Simulation summary

## NaBCNH₃ (No. 164)
HSE06 hybrid DFT results
volume: 12 Å³/atom

## LiSrN (No. 62)
r2SCAN+rVV10 results
enthalpy of formation: -0.6 eV atom⁻¹